Calculated properties

HfTiNiW3 (R3m); SCAN; density of states within about 0.4 eV of the Fermi energy: 1.022 states/eV per atom
O8Se3Te (Ama2); HSE06+D3(BJ); lowest zone-centre optic mode frequency (negative when imaginary): 27.42 cm⁻¹
CaClI3Rb2 (Immm); DFT-r2SCAN; cell volume per atom: 44 A^3/atom
LuZr3 (P4/mmm); DFT-HSE06; calculated energy gap: 0.0 eV
S2Te (C2), at 3 GPa; PBEsol on HSE06 bands with spin–orbit coupling; spherically averaged electron mobility μn (300 K): 70.59 cm2/V·s; isotropically averaged hole mobility (T = 300 K): 151.0 cm2/V·s
Ba2O6SSr (Fm-3m); optB88-vdW; elastic stiffness coefficient c44: 58.64 GPa; Poisson's ratio from the Hill-averaged bulk and shear moduli: 0.264; longitudinal acoustic velocity (polycrystalline average): 6.004 km/s; transverse wave speed cT in a polycrystalline solid: 3.399 km/s; elastic-constant Debye temperature TD: 466.4 K
A15 AuV3, +0.8% biaxial strain in the (110) plane; DFT-HSE06; lowest zone-centre optic mode frequency (negative when imaginary): 102.8 cm⁻¹
Al6MoTi4W (C2/m); DFT-PBEsol (remark: without LO-TO splitting); maximum zone-center phonon frequency (no LO-TO splitting): 365 cm⁻¹
Au2V3Zr3 (R32); DFT-r2SCAN; mean NN distance: 2.663 angstrom; cell parameter a: 7.247 angstrom; c-axis length: 9.279 angstrom; average distance from V to its 14 nearest neighbors: 3.011 angstrom; average distance from Zr to its 14 nearest neighbors: 3.044 angstrom
AuLaPd2 (R3m), on the lattice of LaAuCu2; PBEsol+SOC; density of states within about 0.2 eV of the Fermi energy: 0.590 states/eV per atom
C2Ge7Sn (I-4m2), -1% biaxial strain in the (100) plane; DFT-r2SCAN; calculated energy gap: 0.0 eV
Al9CuMo2 (P312); DFT-PBEsol; density of states within about 0.4 eV of the Fermi energy: 0.482 states/eV per atom; Hill shear modulus: 38.57 GPa; modulus of elasticity (Hill average): 105.2 GPa; elastic stiffness coefficient c11: 154.7 GPa; elastic stiffness coefficient c12: 128.9 GPa; elastic stiffness coefficient c13: 88.21 GPa
Ag2Bi3In4Ni2Sb (C2); DFT-r2SCAN; average distance from Bi to its 15 nearest neighbors: 3.390 angstrom; average distance from Sb to its 15 nearest neighbors: 3.335 angstrom
MnFeSi8 (Cmmm); PET-OMat-S (machine-learned potential); bulk modulus B: 126 GPa
Bi2InO4Sc3 (Amm2); DFT-HSE06 (remark: doubtful: the cell and its end members may not have kept one structure); energy of mixing ΔE_mix (reference states: Sc2BiO2 and In2BiO2, both in space group I4/mmm): -9.363 meV atom⁻¹
Cu2GeMgSeTe3 (Cm); DFT-r2SCAN; Γ-point frequency of the computational cell's topmost phonon branch: 274.1 cm⁻¹; energy of mixing ΔE_mix (reference states: MgCu2GeSe4 and MgCu2GeTe4, both in space group I-42m): 9.394 meV atom⁻¹
BiO3Sb (Pna2_1), +3% uniaxial strain along [100]; DFT-PBEsol; ΔE vs. the undeformed cell: 2.943 meV atom⁻¹; uniaxial stress σ (positive in tension): 1.873 GPa
Ge2Si3Sn3 (P3m1), at 1.5 GPa; HISS; density of states within about 0.2 eV of the Fermi energy: 0.086 states/eV per atom
c-BN, +0.75% shear strain between [110] and [001]; DFT-r2SCAN; ΔE vs. the undeformed cell: 0.483 meV atom⁻¹; shear stress τ: 3.506 GPa
CGeTi2 (R-3m); vdW-DF3-opt2; density of states within about 0.2 eV of the Fermi energy: 0.525 states/eV per atom; mean Fermi velocity ⟨vF⟩: 3.805 10⁵ m/s
Mg2AgAlSe4 (I-42m), +0.8% biaxial strain in the (001) plane; DFT (LDA); cell volume per atom: 24 A^3/atom
VMo5 (Cmmm); HSE03; cell volume per atom: 15 A^3/atom
CScSeY (P-3m1); DFT-PBEsol; lowest zone-centre optic mode frequency (negative when imaginary): 83.66 cm⁻¹
MgLaNiSi2 (I-4m2); DFT-r2SCAN; density of states within about 0.2 eV of the Fermi energy: 0.293 states/eV per atom; Drude plasma frequency for light polarized along c: 3.271 eV; ρ × λ (directional average): 21.17 10⁻¹⁶ Ω m²; in-plane ρ0 × λ (⊥ c): 20.23 10⁻¹⁶ Ω m²; ρλ along the c-axis: 23.35 10⁻¹⁶ Ω m²